[rVV10] ordered Hf0.25Zr0.75Cl2 (space group Cm): mean distance from Zr to its 6 nearest neighbours = 2.633 Å, mean distance from Hf to its 6 nearest neighbours = 2.609 Å
[r2SCAN+D3(BJ)] titanium zirconium tantalum selenide TiZr2TaSe8 (space group P2/m): mean distance from Zr to its 6 nearest neighbours = 2.663 Å
[DFT (r2SCAN)] sodium hafnium zirconium oxide NaHf2ZrO6 (space group Cm): mean distance from Zr to its 6 nearest neighbours = 2.183 Å, mean distance from Hf to its 6 nearest neighbours = 2.101 Å
[r2SCAN+D3(BJ)] HfZr3Ti2S4Se8 (space group P1): mean distance from Zr to its 6 nearest neighbours = 2.616 Å